First-principles data

Q: What does r²SCAN give for indium-doped HfO₂ in the polar Pca2_1 phase, In on 6.25% of cation sites with compensating V_O on 1.56% of O sites (coherently strained (111) film, 0% biaxial, disorder represented by one Hf₃₀In₂O₆₃ quasirandom cell, single ferroelectric domain, 1-axis long, 3-axis parallel to the fluorite-referenced polarization) (remark: not checked against measurements)?
A: The piezoelectric constant d33,f of a clamped film (along its normal) is -1.90 pm/V.

Task: estimate the r2SCAN+rVV10 result for Ruddlesden-Popper-type Sr₄Ti₃O₁₀ ((001) film clamped to the lattice of SrMoO3, space group Aea2, the ideal Ruddlesden-Popper cell's axes a ≤ b) (remark: this method missed its lab check; the cell is polar, so this may be a frozen ferroelectric's response; its symmetry isn't settled; r2SCAN+rVV10 missed a lab check of how strain shifts anatase's soft mode).
Answer: soft-mode frequency along a 101 cm-1, soft-mode frequency along b 101 cm-1, soft-mode frequency along c 180 cm-1, soft-mode share of the ionic permittivity along a 0.56, soft-mode share of the ionic permittivity along b 0.56 and soft-mode share of the ionic permittivity along c 0.27

Task: estimate the transition-state theory on HSE06-D3(BJ)//r2SCAN+rVV10 result for the reaction aniline → NHPh* + H* (by N-H scission) on (0001) surface of wurtzite CoO bearing 5.7 bridging OH groups per square nanometre, representing cobalt native oxide (1.40 nm² periodic slab, gas held at 10 Pa) (remark: r2SCAN+rVV10 missed its lab check on sticking probabilities; a lower path may exist; includes a rearrangement of the surface; with estimated vibrations).
Answer: log10 of the rate constant of the reaction from the adsorbed state in s⁻¹ (250 °C) 3.0

Task: estimate the PBEsol result for the band of the O-H stretch of hydrogen-bonded OH bonded to Ga (one mode per cell) on (0001) surface of GaN with three quarters of the outermost gallium atoms bonded to OH and the remainder to H₂O (simulation cell of 1.0 nm²) (remark: not checked against measurements; the slab has an unscreened polarization field).
Answer: infrared intensity (per cell, field normal to the surface) 3.6 km/mol

Task: estimate the r2SCAN+rVV10 result for the etch step HCl(g) → Cl (on 1 Ga) + H (on 1 F) (HCl splitting its H-Cl bond, starting over Ga and O) on fluorinated β-Ga2O3(010), with 2.9 terminal F and 8.7 bridging F per nm² (1.37 nm² cell) (remark: the path only exchanges a proton, and ends with the molecule whole; the surface is metastable, as it has a lower form).
Answer: change in the cell's outward dipole (at the transition state, from the surface before the step) 0.19 e Å and change in the cell's outward dipole (with the products adsorbed, from the surface before the step) 0.23 e Å

Q: What does harmonic transition-state theory on optB88-vdW//rev-vdW-DF2 give for the elementary step CH₃* + O* → CH₂* + OH* on Co(0001) (remark: the same calculation in rev-vdW-DF2 missed its lab check on barriers)?
A: The log10 of the forward rate constant in s⁻¹ (200 °C, per site at unit coverages) is 0.1, the log10 of the forward rate constant in s⁻¹ (300 °C, per site at unit coverages) is 2.4, the log10 of the forward rate constant in s⁻¹ (400 °C, per site at unit coverages) is 4.0 and the log10 of the backward rate constant in s⁻¹ (300 °C, per site at unit coverages) is 5.7.

Task: estimate the r2SCAN+rVV10 with PBEsol's Born charges and ε∞ result for Hf-substituted perovskite SrTiO₃ (5 Hf on Ti sites per 8 formula units) (one stress-free quasi-random supercell, space group: P1, pseudocubic axes: a ≤ b ≤ c, single domain, temperature: 0 K, strain: fixed) (remark: this method missed its lab check; the cell is polar, so this may be a frozen ferroelectric's response; omits the quantum motion that keeps real SrTiO3 non-polar).
Answer: mean static permittivity 44.9, static permittivity along a 41.2, static permittivity along b 43.8 and static permittivity along c 49.7

Q: What does a mean-field microkinetic model on r2SCAN+rVV10//rev-vdW-DF2 (worse than guessing on published processes) give for thermal ALD of Ir on Ir(111) from Ir(Me-amd)(CO)2, then NH3 (doses: 10 Pa for 2 s then 100 Pa for 10 s, with 5 s purges, Me-amd: N,N'-dimethylacetamidinate) (remark: this model missed its lab check; the model has no sink for the precursor's carbon, so any that stays limits growth; no growth of Ir, with solid C favoured; that may be false, as this functional puts deposition too far uphill; not yet steady)?
A: The net Ir growth per cycle (100 °C) is 0.0075 atoms/nm².

Q: What does scalar-relativistic PBE0 give for an isolated system of one neutral argon atom and one neutral mercury atom (lowest-lying state found, measured from the free-atom dissociation limit) (remark: not checked against measurements)?
A: The interaction energy (1.3 Å apart) is 49.72 eV, the interaction energy (1.4 Å apart) is 34.30 eV, the interaction energy (1.5 Å apart) is 23.88 eV, the interaction energy (1.6 Å apart) is 16.78 eV, the interaction energy (1.8 Å apart) is 8.537 eV and the interaction energy (2 Å apart) is 4.499 eV.

Q: What does binary-encounter-Bethe (BEB) theory on Hartree-Fock orbitals with an ωB97M-V threshold give for gaseous GaMe2(NMe3) (name: dimethyl(trimethylamine)gallium) (remark: not checked against measurements)?
A: The total electron-impact ionization cross section at 50 eV is 18.8 Å², the total electron-impact ionization cross section at 70 eV is 19.9 Å², the total electron-impact ionization cross section at 100 eV is 19.3 Å², the total electron-impact ionization cross section at 200 eV is 15.4 Å², the total electron-impact ionization cross section at 500 eV is 9.16 Å² and the total electron-impact ionization cross section at 1000 eV is 5.63 Å².

Task: estimate the RPBE//r2SCAN+rVV10 result for the reaction GeH4(g) + H* → GeH3* + H2(g) (exchange with a surface group; the two bonds swap partners) at a surface Si atom on H-terminated Si(001)-(2×1) under +3.0% biaxial strain (surface supercell of 2.51 nm²) (remark: not checked against measurements; a lower path may exist).
Answer: activation barrier (from the adsorbed state) 2.43 eV, transition-state energy (relative to the separated reactants) 2.60 eV, reverse barrier (from the adsorbed products) 2.68 eV and overall barrier (largest rise from any state to a later one, desorption included) 2.60 eV

Task: estimate the RPBE//rev-vdW-DF2 result for decomposition of adsorbed RuCl₂(CO)₃ to adsorbed RuCl₂(CO)₂ and adsorbed CO on Ru(0001) with 9.8 preadsorbed H atoms per nm² (A = 1.02 nm²).
Answer: activation barrier from the adsorbed reactant 0.12 eV, energy of the transition state relative to the gas-phase reactant -1.36 eV and energy of the transition state less that on the clean surface, both relative to the gas 1.14 eV